First-principles data

KLaFe2O6 in P4/mmm, neutral K vacancy (V_{K}), 40-atom cell by DFT-PBEsol -> D(E) averaged from about 0.4 eV below to about 0.4 eV above E_F 0.327 states/eV per atom, spin polarisation near the Fermi level -26.40 %, total magnetization of the cell 24.96 μB, max. atomic spin moment m_s 2.426 μB
ZnTiNb2O8 in P2 by DFT-HSE06 -> theoretical widest band gap in the vicinity of the Fermi level 4.223 eV, theoretical ε(lowest unoccupied) − ε(highest occupied) 4.223 eV
Sc3SiC in Pm-3m, Pb dopant on a Si site (Pb_{Si}), 1 in 8 by WC (remark: doubtful: it includes the strain energy of another functional's geometry) -> substitution energy E_sub -0.08 eV
La2CuPd5Al in Cm by DFT-PBEsol -> formation energy -0.71 eV atom⁻¹
(10-10) Rb2PuCl6 surface in P-3m1, 6.3 Å film by DFT-HSE06 -> theoretical energy gap 2.85 eV
Cs2Mn3Te4 in Ibam, neutral Te vacancy (V_{Te}), 36-atom cell by DFT-r2SCAN (remark: not the ground state) -> mean radial displacement of the defect's first coordination shell (positive outward) -0.315 Å, maximum atomic displacement in the host lattice 0.599 Å
Sc5Pb3 in P63/mcm, Sb dopant on a Pb site (Sb_{Pb}), 1 in 12 by DFT-r2SCAN -> D(E) averaged from about 0.4 eV below to about 0.4 eV above E_F 0.703 states/eV per atom
1T-tin(IV) selenide, vanadium dopant on a Sn site, 11.1% V by HSEsol (remark: doubtful: the moment doesn't fit the electron count, so bands are partly filled on this k-mesh) -> theoretical widest band gap in the vicinity of the Fermi level 0.690 eV, theoretical ε(lowest unoccupied) − ε(highest occupied) 0.000 eV, total magnetization of the cell 1.241 μB, max. atomic spin moment m_s 1.886 μB; vs expt.: undoped SnSe2 (P-3m1): band gap = 1.02 eV
NbRuCo in P63/mmc, (10-10) surface, 14.5 Å film by DFT-PBEsol -> theoretical energy gap 0.00 eV
In4P3Sb in P1 by DFT-r2SCAN -> cell parameter a 4.289 Å, cell length b 7.429 Å, c lattice constant 7.432 Å
PrZn3P3 in P63/mmc, Au dopant on a Zn site (Au_{Zn}) (3-fold site), 1 in 18 by DFT-PBEsol -> D(E) averaged from about 0.4 eV below to about 0.4 eV above E_F 0.873 states/eV per atom, spin polarisation near the Fermi level 91.36 %, total magnetization of the cell 11.73 μB, max. atomic spin moment m_s 1.924 μB
LaPd6Bi in P4/mmm by r²SCAN+SOC -> D(E) averaged from about 0.4 eV below to about 0.4 eV above E_F 0.353 states/eV per atom
Y3CuSiS7 in P63, Br dopant on a S site (Br_{S}) (site 2 of 3), 1 in 14 by DFT-HSE06 -> substitution energy E_sub 1.98 eV
ZrVSe4 in P2/m by HSE06+D3(BJ) -> magnetic moment per atom 0.20 μB per atom
Ba4Ca2FeRuSe12 in C2/m by DFT-r2SCAN -> magnetic moment per atom 0.20 μB per atom
ordered In0.75Al0.25As in Cm, neutral In antisite on the As site (In_{As}) (site 4 of 8), 48-atom cell by DFT-r2SCAN -> mean radial displacement of the defect's first coordination shell (positive outward) 0.122 Å, maximum atomic displacement in the host lattice 0.227 Å